Within ωB97M-V//ωB97X-D3(BJ), the gas-phase DEA reaction MoSF3 + e⁻ → MoSF2 + F⁻ (remark: not checked against measurements) is found to have a thermodynamic threshold energy at 0 K of 1.23 eV. the gas-phase dissociative ionization e⁻ + SiF(OEt) → Si(OEt) + F⁺ + 2 e⁻ was studied in PBE0-D3(BJ)//ωB97X-D3(BJ) (remark: not checked against measurements), where its thermodynamic threshold energy at 0 K equals 23.72 eV.